Computed values

ωB97M-V//ωB97X-D3(BJ) run on gas-phase dissociation Mg(NH2)(OtBu)⁺ (rearranged) → Mg(NH2) + OtBu⁺ (rearranged) (remark: not checked against measurements) finished: fragmentation energy at 0 K = 1.46 eV
r²SCAN+rVV10 run on dried amorphous SiO2, with strained, exposed Si and 1.4 free OH per nm², surface O atom (bonded to Si, and to Si of the adsorbate; 0.8 Å below the adsorbate-free surface's top heavy atom) beside reacted SiH2I2 (split into HI2Si (on O) and H (on Si)), coverage 0.69 per nm² (remark: one small patch, and a learned potential made the glass; the surface is metastable, as it has a lower form; other products may be lower) finished: bond distance R(O–Si) = 1.63 angstrom, surface–adsorbate O–Si bond length = 1.63 angstrom
DFT-r2SCAN run on diamond cubic Si (Fd-3m), B on Si's site next to N on Si's site, in its lowest form at each charge finished: lowest principal elastic dipole moment at charge 0 (positive sign: defect expands the lattice) = -24.4 eV, intermediate principal elastic dipole component, charge 0 (sign convention: positive = expansive) = -24.4 eV, P1 in the 0 charge state (elastic dipole principal values ordered P1 ≥ P2 ≥ P3, positive for dilatation of the crystal) = -4.3 eV
DFT-r2SCAN run on ZrO2:Sr (Pca2₁, 3.12% cation-site substitution, 1.56% of O sites vacant for charge balance), (001) thin film, in-plane biaxial strain 0%, one Zr31SrO63 quasirandom supercell, homogeneous ferroelectric switching along the Pbcm path in which O²⁻ penetrates the cation planes (remark: not checked against measurements) finished: energy barrier to polarisation reversal, ΔEb = 142.5 meV per formula unit, ΔE(reversed − initial), same dopant site occupancy = -0.1 meV per formula unit, spontaneous polarisation along c, taken as half the switched charge = 65.9 μC/cm2
DFT-r2SCAN run on indium zinc oxide (amorphous, 1 In per 3 Zn), Zn atom (bonded to 4 O; 3.51 Å from the defect) at an O vacancy (charge 0; the missing O was bonded to 1 In and 3 Zn; nearest metals Zn at 1.7 Å, In at 1.9 Å, Zn at 2.1 Å, Zn at 2.4 Å and Zn at 3.2 Å) (remark: such values missed their lab check; a learned potential made the glass; it may ionize in a larger cell; the sign means little, as η is near 1) finished: ⁶⁷Zn NQCC (C_Q) = 18.3 MHz, electric-field-gradient (EFG) asymmetry η = 0.90
rev-vdW-DF2 run on the reaction CH2C(O)CHCO* → CH2C(CH)O* + CO* on Ru(0001) (remark: not checked against measurements) finished: energy change of the surface reaction, each species adsorbed on its own = -0.06 eV
DFT-r2SCAN run on added zinc atom in amorphous SiO2 of normal density made by bond switching, electron chemical potential at midgap (remark: not checked against measurements; the glass is a bond-switching model; no lower charge was tried) finished: equilibrium charge state = 0.00 e
HSE06 on r²SCAN geometries run on amorphous InGaZnO4, In atom (bonded to 6 O; 2.56 Å from the defect) at interstitial H (charge -1; as a hydroxyl; nearest metals Zn at 2.4 Å, Zn at 2.5 Å, In at 2.6 Å, Zn at 3.0 Å and Ga at 3.4 Å) (remark: such values missed their lab check, which had only other elements; a learned potential made the glass; metals trap two of the electrons, and in HSE06 such forms are almost never as stable as charge +1) finished: ¹¹⁵In C_Q = -213 MHz
r²SCAN (VASP) run on AlP (aluminum monophosphide) (F-43m), Bi_P at the ISF on the (111) plane, in the q = 0 charge state finished: relaxation volume far from the fault = 17.5 Å3
HSE06-D3(BJ)//r²SCAN+rVV10 run on amorphous Al2O3 with 7.2 OH/nm², reaction [C2H3O2]* + Mo(C6H6)2 → [C2H3O2]Mo(C6H6)* + C6H6 at a full inhibitor layer of acetic acid (bound by AcOH + OH* → C2H3O2* + H2O; 5.4 per nm²), lateral cell area: 1.11 nm² (remark: not checked against measurements; a structure isn't fully relaxed; from a constrained structure, not a true saddle; one patch of a glass that a learned potential made; the reference layer relaxed to a lower form; the slab has a lower form) finished: saddle-point energy relative to the isolated reactants = 1.13 eV
binary-encounter-Bethe (BEB) theory on Hartree-Fock orbitals with an ωB97M-V threshold run on gaseous Mg(CF3)2, name: bis(trifluoromethyl)magnesium (remark: not checked against measurements) finished: electron-impact ionisation rate coefficient for Maxwellian electrons at kT = 2 eV = 6.9e-17 m³/s, electron-impact ionisation rate coefficient for Maxwellian electrons at kT = 3 eV = 6.9e-16 m³/s, electron-impact ionisation rate coefficient for Maxwellian electrons at kT = 5 eV = 6e-15 m³/s, electron-impact ionisation rate coefficient for Maxwellian electrons at kT = 10 eV = 4.4e-14 m³/s
one-shot HSE06 on r²SCAN+rVV10 orbitals and geometries run on unsupported (-101) nanosheet comprising 5 cationic layers of m-HfO2 (P21/c), clean slab (remark: not checked against measurements; the k-mesh can miss a band edge) finished: IP (average of both sides) = 7.62 eV, χ (mean of both faces) = 2.00 eV, calculated Eg (counting any surface states) = 5.62 eV
DFT-r2SCAN run on non-crystalline In–Ga–Zn oxide with [In]:[Ga]:[Zn] = 1:1:2, Zn atom (bonded to 4 O; 3.77 Å from the defect) at interstitial H (charge -1; as H on metal; nearest metals Zn at 1.7 Å, In at 1.9 Å, Zn at 3.2 Å, Ga at 3.3 Å and Ga at 3.3 Å) (remark: such values missed their lab check; a learned potential made the glass; usually not the lowest form at this charge) finished: ⁶⁷Zn NQCC (C_Q) = -23.6 MHz, electric-field-gradient (EFG) asymmetry η = 0.64
transition-state theory on optB88-vdW//r²SCAN+rVV10 run on clean Mo(110), reaction MoO2Cl2 → MoOCl2* + O* at a full inhibitor layer of HCOOH (bound by HCOOH → CHO2* + ½ H2; 7.2 per nm²), 1.54 nm² supercell, gas pressure 10 Pa (remark: not checked against measurements; from a constrained structure, not a true saddle; the adsorbed precursor is ionized, so this holds only at about one per cell; with estimated vibrations) finished: activation energy for reaction out of the adsorbed state from the Arrhenius equation at 400 °C = 0.58 eV, log10 of the first-order rate constant for reaction of the adsorbed species, in s⁻¹, at 400 °C = 7.2, log10(r_fwd / s⁻¹) per site at 400 °C, reverse reaction neglected = -0.2
LAK on r²SCAN geometries run on amorphous In-Ga-Zn oxide (In:Ga:Zn = 1:3:2), Zn atom (bonded to 4 O at 1.95 to 2.02 Å), defect-free, quenched sample 1 (remark: such values missed their lab check; a learned potential made the glass) finished: ⁶⁷Zn NQCC (C_Q) = 24.1 MHz
PBE0-D3(BJ)//ωB97X-D3(BJ) run on gas-phase dissociative electron attachment e⁻ + AlCl2(StBu) → AlCl(StBu)⁻ + Cl (remark: not checked against measurements) finished: thermochemical threshold at 0 K = 2.93 eV